r2SCAN predicts that AuTiB (#63) (remark: metallic, and in good metals electrons carry most of the heat) has a bulk-to-shear modulus ratio of 1.74, a longitudinal acoustic velocity of 5.59 km s⁻¹, a vt of 3.19 km s⁻¹, an average sound velocity of 3.54 km s⁻¹, a Debye temperature TD of 453 K and a minimum lattice thermal conductivity of 1.2 W/mK.
r2SCAN gives Zn₁₀ScCa (#47) an average partial charge on calcium by Bader partitioning of 1.36 e, an average partial charge on scandium by Bader partitioning of 1.53 e and an average partial charge on zinc by Bader partitioning of -0.29 e.
r2SCAN+rVV10 gives La₅GeBi₂ (#62) a shortest La–Ge bond length of 3.02 Å and a shortest La–Bi bond length of 3.37 Å.
r2SCAN predicts that Nb₃NpCs₂O₁₂ (#166) has an effective hole mass parallel to the ab plane of 2.9 m_e and a hole effective mass along [001] of 2.8 m_e.
r2SCAN predicts that Ti5TaFe4 (P4/mmm) has an ε′(633 nm) of 13 and an imaginary permittivity ε″ at 633 nm of 34.
r2SCAN gives KOH·H₂O (#14) a K 3p orbital occupancy per atom of 6.0, a K 3p-band center vs. VBM (occupied states) of -11.48 eV, an O 2p orbital occupancy per atom of 5.1, an O 2p-band center vs. VBM (occupied states) of -2.20 eV, a H 1s orbital occupancy per atom of 0.4 and a H 1s-band center vs. VBM (occupied states) of -5.78 eV.
r2SCAN predicts that Au₂Rh₂Ca₅ (#64) has a bare intraband plasma frequency ħω_p of 2.18 eV, an unscreened plasma energy (minimum over polarisation directions) of 2.01 eV, a lowest bulk plasmon energy of 9.48 eV, a −ε1/ε2 at 633 nm of 0.18, a solar absorptance at zero transmittance of 45 % and a T_lum (film thickness 10 nm) of 36 %.
r2SCAN gives AgPd₃Sr₄ (#25) an absorption cross section per unit volume of a small sphere in water from 400 to 700 nm of 27 μm²/μm³ and an absorption cross section per unit volume of a small sphere in water from 700 to 1350 nm of 7.9 μm²/μm³.
r2SCAN+rVV10 shifted to the HSE06 gap predicts that GaRb₃P₂ (#72) has a refractive index for 589 nm light polarised parallel to the a-axis of 3.06, an index of refraction for b-polarized light (589 nm) of 2.89 and a nc(589 nm) of 2.92.
r2SCAN+rVV10 shifted to the HSE06 gap predicts that C4H6ClN3Zn (P21/c) has a static refractive index n(0) of 1.67, an optical permittivity ε_opt of 2.79, a RI at 589 nm of 1.69, a birefringence Δn at long wavelengths of 0.104, a birefringence Δn at 589 nm of 0.110 and a constringence of 46.
r2SCAN gives Rh₈La₄P₉ (#63) a lanthanum 5d density of states at the Fermi energy per eV per lanthanum atom of 0.33, a lanthanum 4f density of states at the Fermi energy per eV per lanthanum atom of 0.081, a rhodium 4d density of states at the Fermi energy per eV per rhodium atom of 0.47 and a phosphorus 3p density of states at the Fermi energy per eV per phosphorus atom of 0.24.
r2SCAN gives In₂Au₅Ag (#55) a lightness (L*) of 89, an a* of -2, a b* coordinate in CIELAB colour space of 8 and a C* value in CIELAB color space of 8.